## the reaction Ru(CH2CHCH2)2(cod)* + H* → Ru(CH2CHCH2)(cod)* + CH3CHCH2* on Ru(0001) precovered with 10.1 H per nm², 1.59 nm² cell, cod: 1,5-cyclooctadiene
RPBE//rev-vdW-DF2 results
remark: the search may have missed a lower arrangement of the layer; only an estimate, as no saddle converged; the clean surface's cell may differ in width
transition-state destabilisation relative to the clean surface, both energies referenced to the gas (positive = less stable): 0.30 eV

## reaction Ir(EtCp)(cod)* + O* → Ir(cyclo[C(CHCH3)CHCHCHCH])(cod)* + OH* on Ir(211) precovered with 7.7 O per nm², 1.82 nm² cell, cod: 1,5-cyclooctadiene
optB88-vdW//rev-vdW-DF2 results
remark: the same calculation in rev-vdW-DF2 missed its lab check on clean surfaces' barriers; the clean surface was searched harder than the layer; it binds differently on the clean surface; the clean surface's cell may differ in width
transition-state destabilisation relative to the clean surface, both energies referenced to the gas (positive = less stable): 1.95 eV